Simulation summary

GGA-PBEsol run on ScCu3P2 (space group P-3m1) finished: lowest optical phonon at the zone centre (negative if imaginary) = 75.62 cm⁻¹
GGA-PBEsol run on MgSc2Rh (space group P4/mmm) (remark: doubtful) finished: mean Fermi velocity = 2.972 10⁵ m/s
PET-OMat-S (machine-learned potential) run on TiV4Cr (space group F-43m) finished: longitudinal speed of sound in a polycrystal = 5.909 km/s, transverse speed of sound in a polycrystal = 2.517 km/s, elastic Debye temperature = 351.3 K
DFT-LDA run on InGa2AlSb4 (space group I-4) finished: formation energy = -0.13 eV/atom